First-principles data

| Crystal | Symmetry | System | Functional | Surface energy [J/m^2] |
|---|---|---|---|---|
| realgar (As4S4) | P21/c, no. 14 | (100) slab | r2SCAN+rVV10 | 0.17 |